First-principles data

Measurements on ZrO2 (P21/c) find a formation enthalpy of -1100.6 kJ/mol (baddeleyite).
Q: What does PBE give for monoclinic ZrO2 (P21/c) (remark: doubtful: it includes the strain energy of another functional's geometry)?
A: The formation energy per atom is -3.42 eV per atom.

Q: What does mBJ give for CdZnTe2 (P-4m2)?
A: The calculated widest gap in the density of states around E$_{F}$ is 1.865 eV and the calculated gap between the highest occupied and lowest unoccupied levels is 1.865 eV.

Task: estimate the PBEsol result for a (0001) surface slab of CrSn$_{2}$ (about 7 Å thick, with tungsten in place of the outermost chromium) (remark: doubtful).
Answer: N(E) within ~0.2 eV of E$_{F}$ 0.788 states/eV per atom

Task: estimate the rev-vdW-DF2 result for an isolated sheet of ordered SnS$_{0.5}$Se$_{1.5}$ (P2$_{1}$/m, monoclinic) (1-layer-thick film) (remark: doubtful).
Answer: EA 5.57 eV

Q: What does PBEsol give for In$_{2}$NAs (R3m, rhombohedral)?
A: The calculated E$_{g}$ is 0.00 eV.

Q: What does LDA give for the (1 0 0) face of ordered Sc$_{0.75}$Ga$_{0.25}$N (I4/mmm, tetragonal) (t$_{film}$ = 11.2 Å)?
A: The EA is 3.47 eV.

Task: estimate the r²SCAN+rVV10 result for the (1 1 0) face of chalcopyrite MgSiAs$_{2}$ (I$\bar{4}$2d, tetragonal) (t$_{film}$ = 10.5 Å).
Answer: ionization potential (IP) 5.42 eV

Task: estimate the PET-OMAD-S (machine-learned potential) result for S$_{Te}$ in NiTeSe (P3m1, trigonal) (substitution level 1/9).
Answer: energy of substitution -0.16 eV

Q: What does PBEsol give for Sn substituting for Al in B2 IrAl (Pm-3m) (1 in 16)?
A: The energy of substitution is 3.09 eV.

Q: What does HSE06@PBE give for the (0 0 1) face of wolframite-type ZnWO$_{4}$ (t$_{film}$ = 12.3 Å)?
A: The EA is 4.38 eV.

Task: estimate the PET-OMat-S (machine-learned potential) result for the (1 1 0) face of B2 AuMg (Pm$\bar{3}$m, cubic) (t$_{film}$ = 18.4 Å).
Answer: specific surface energy 0.80 J/m²

Q: What does PET-MAD-S 1.6 (machine-learned potential) give for ScTaC2 (R-3m) (remark: without LO-TO splitting)?
A: The highest optical phonon frequency at Γ is 696 cm^-1.